First-principles data

Mo1 Se2 Ta1 Te2 (P3m1, #156), Br<sub>Te</sub> (next to 3 Ta), 1 in 8
functional: r2SCAN+D3(BJ)
density of states within about 0.4 eV of the Fermi level: 0.242 states/eV per atom

Hf3 Sn1 Zr4 (Pmm2, #25), v<sub>Hf</sub><sup>0</sup> (site 3 of 3), 32-atom cell
functional: GGA-PBE
density of states within about 0.4 eV of the Fermi level: 1.113 states/eV per atom

Hf4WC5 (R-3m)
functional: GGA-PBEsol
density of states within about 0.4 eV of the Fermi level: 0.215 states/eV per atom

Co1 Ni1 Pt1 (P3m1, #156), Pd<sub>Ni</sub>, 11.1% Pd
functional: GGA-PBEsol
density of states within about 0.4 eV of the Fermi level: 1.173 states/eV per atom
spin polarisation near the Fermi level: -63.79 %
net spin moment of the cell: 24.23 μB
largest spin moment on one atom: 1.841 μB

Hg3 Li1 (P6<sub>3</sub>/mmc, #194), Cu<sub>Li</sub>, under +1.2% of biaxial strain in the (0001) plane, 1 in 6
functional: GGA-PBEsol
density of states within about 0.4 eV of the Fermi level: 0.275 states/eV per atom

Co1 Ni1 Si4 (Pmmn, #59), Mn<sub>Co</sub>, 1 in 4
functional: revPBE
density of states within about 0.4 eV of the Fermi level: 0.307 states/eV per atom

InGaSb2 (R3m), Pb substituting for Ga (site 1 of 2), 25% Pb
functional: MS2
density of states within about 0.4 eV of the Fermi level: 0.197 states/eV per atom

Al2 Cu1 Ta1 (Fmmm, #69)
functional: LAK
remark: doubtful
density of states within about 0.4 eV of the Fermi level: 0.833 states/eV per atom